Crystal; Space group; Case; Theory; Result
W4Nb3ZrMgLi3O24; R3; -; HSE06; calculated band gap with SOC 4.40 eV
Zn3Hg2Se5; C2; -; HSE06; calculated E_g 1.26 eV
VO(AsO4); P4/n; temperature: 300; Boltzmann equation in the hybrid HSE06+D3; "HSE06-BTE ⟨κ_l⟩ at 300 K 8.89 W/mK; LTC in the most thermally resistive direction at 300 K from the phonon Boltzmann equation at the HSE06 level 3.41 W/mK; lattice thermal conductivity anisotropy ratio κ_max/κ_min at 300 K (BTE, HSE06) 3.42; average phonon broadening relative to mode frequency at 300 K from the BTE with the HSE06 hybrid functional 1.64 %; relative weight of the Wigner coherence term in κ_lat at 300 K (BTE with the HSE06 hybrid functional) 3.95 %"
Sc2Lu2C3; I2_13; temperature: 600, bands: hse06, carriers: holes, doping: 19; derived from AMSET without the carriers' screening of phonons (r²SCAN's bands fitted to HSE06's, with spin-orbit coupling), and from the phonons' Boltzmann equation (r²SCAN); p-type zT_max at 600 K with κ_lat extrapolated from 300 K 0.38